First-principles data

When Ag2PbSbI [P3m1] (on the lattice of Ag2PbAsI) is calculated with HSE06@PBE, the calculated band gap is 0.56 eV. We ran GFN1-xTB (tight binding) on tetragonal As2In4NP [P-42m] and found that its volume per atom is 24.4 Å3/atom.